First-principles data

RbCu4SeS2 in Cmcm, orthorhombic was studied in r²SCAN+rVV10, where its net magnetization equals 0.00 μB/atom.

RuCu2Ga3 in Cmmm was studied in PBE, where its atomic volume equals 16.3 Å³ per atom.

Within r²SCAN+rVV10, Ba3SrIrPt3 in P63/mmc, hexagonal is found to have a Drude plasma energy (maximum over directions) of 4.17 eV and an ωp,max/ωp,mid of 2.8.

Within PBEsol with the coupling to phonons, HgCdPb3 in I4mm, tetragonal is found to have an electronic specific heat coefficient γ of 10.54 mJ/(mol K²).

BaGe2F in P4/nmm, tetragonal was studied in PBEsol, where its crystallographic density Dx equals 5.76 g/cm3 and its density of states at the Fermi level equals 0.15 per eV per atom.

half-Heusler TiIrSb in F-43m was studied in r²SCAN+rVV10, where its atomic volume equals 19.1 Å³ per atom.

Tl2ScInCl6 in Fm-3m, cubic was studied in r2SCAN, where its hole density-of-states effective mass equals 1.594 m0, its VB1–VB2 splitting at the VBM equals 2.36 eV, its electron–hole mass asymmetry (larger mean mass divided by smaller) equals 1.71 and its larger of the average electron and hole effective masses equals 1.17 m0.

Within HSE06, SiCH2Cl2 in Cc, monoclinic is found to have a calculated E_gap of 7.00 eV.